crystal  case  method  remark  result
the reaction MoH2(Cp)* → MoH2* + (Cp)* on Mo(111)  -  harmonic transition-state theory on rev-vdW-DF2  this method missed its lab check on barriers  log10(k$_{1}$/s⁻¹), forward step, T = 200 °C 4.8; log10(k$_{1}$/s⁻¹), forward step, T = 300 °C 6.1; log10(k$_{1}$/s⁻¹), forward step, T = 400 °C 7.1; log10 of the backward rate constant in site⁻¹ s⁻¹ at 300 °C and unit coverages 6.2
the reaction C6H6* + O* → cyclo[CCHCHCHCHCH]* + OH* on Ru(10-11)  -  harmonic transition-state theory on r²SCAN+rVV10//rev-vdW-DF2  the same calculation in rev-vdW-DF2 missed its lab check on barriers  200 °C forward rate constant per site at unit coverages, log10(k/s⁻¹) -2.6; 300 °C forward rate constant per site at unit coverages, log10(k/s⁻¹) 0.1; 400 °C forward rate constant per site at unit coverages, log10(k/s⁻¹) 2.1; log10 of the backward rate constant in site⁻¹ s⁻¹ at 300 °C and unit coverages 4.1
splitting of surface-bound BF into adsorbed boron and fluorine atoms on Ir(111)  -  harmonic transition-state theory on RPBE//rev-vdW-DF2  -  log10(k$_{1}$/s⁻¹), forward step, T = 200 °C -16.9; log10(k$_{1}$/s⁻¹), forward step, T = 300 °C -11.8; log10(k$_{1}$/s⁻¹), forward step, T = 400 °C -8.1; log10 of the backward rate constant in site⁻¹ s⁻¹ at 300 °C and unit coverages 7.8
the reaction CHC(C)O* → CCO* + CH* on Rh(211) precovered with 16.9 O per nm²  1.07 nm² cell  harmonic transition-state theory on optB88-vdW//rev-vdW-DF2  the same calculation in rev-vdW-DF2 missed its lab check on clean surfaces' barriers; the surface itself rearranges; the layer rearranges into a higher form than its reference, and a lower one may exist; an adsorbed state may be short-lived; the layer has a lower arrangement that the search missed; may include a further rebuilding of the surface; the layer is metastable  log10(k$_{1}$/s⁻¹), forward step, T = 200 °C 6.7; log10(k$_{1}$/s⁻¹), forward step, T = 300 °C 8.0; log10(k$_{1}$/s⁻¹), forward step, T = 400 °C 8.9